Calculated properties

1. Mo2TaN3 [No. 187], uniaxial strain ε = -1% along [0001]: PET-OMat-S (machine-learned potential) energy relative to the unstrained cell 1.804 meV/atom, uniaxial stress, positive in tension -5.697 GPa
2. V3Zr2C2N3 [No. 107], constrained to the Zr2Nb3C2N3 lattice: PBE net magnetic moment 0.17 μB per atom
3. Ta5HfC3Si3 [Cm]: PBE (remark: doubtful: it includes the strain energy of another functional's geometry) formation energy -0.45 eV per atom
4. CSi2O6 [No. 21]: PBEsol lowest optical phonon at the zone centre (negative if imaginary) -149.8 cm⁻¹
5. W3ReS5Se3 [P3m1]: r2SCAN+D3(BJ) formation energy -0.70 eV per atom
6. ZnHgSeTe [No. 3], (001) biaxial strain, ε = -3%: PBEsol volume 24.3 Å³ per atom
7. TiHfPb2O6 [No. 160]: PBE (remark: doubtful: it includes the strain energy of another functional's geometry) formation energy -2.41 eV per atom
8. BaHI [P4/nmm], +3.38% shear strain between [100] and [001]: PBE hole mass (harmonic mean over directions) 0.676 m_e, energy relative to the unstrained cell 1.790 meV/atom, shear stress 0.561 GPa